| formula | space group | method | result |
|---|---|---|---|
| HfTeO4 | Cmmm | r2SCAN | calculated E_g 1.55 eV |
| ε-TiH2 | I4/mmm | PBEsol | C13 126.3 GPa; C33 170.9 GPa; C44 22.08 GPa; Hill-averaged Poisson ratio 0.416; polycrystalline longitudinal sound velocity 6.853 km/s; shear sound speed (polycrystalline) 2.596 km/s |